Simulation summary

Within r2SCAN on r2SCAN+rVV10 geometries, a surface Ge atom (bonded to 3 Ge, and to O of the adsorbate; 0.4 Å below the adsorbate-free surface's top heavy atom) beside the adsorbed product of the step H2O → OH* + H* (H2O dissociates at a bond to H) on bare Ge(100), with buckled dimers (p(2×2)) (coverage 0.78 per nm²) (remark: the product may have lower forms) is found to have a ground-state q_Bader(Ge) of 0.65 e and a Ge Bader charge (core-hole state, incl. hole charge) of 0.42 e.